First-principles data

HSE06 ΔSCF on r2SCAN+rVV10 geometries gives a surface Hf atom (bonded to 4 F and 4 O; 2.2 Å below the adsorbate-free surface's top heavy atom) beside intact adsorbed H2S on fluorinated m-HfO2(-111) at a coverage of 18.3 F atoms nm⁻² (surface coverage 0.76 nm⁻²) (remark: its lab check passed, but had no case like this; the surface is metastable, as it has a lower form; its calibration, in a metal, may not carry over; a bond of the surface opens; less sure for a transition metal in a compound) a Hf 4f7/2 BE (vs. E_vac of the adsorbate-free surface, one-point calibration to experiment) of 24.93 eV.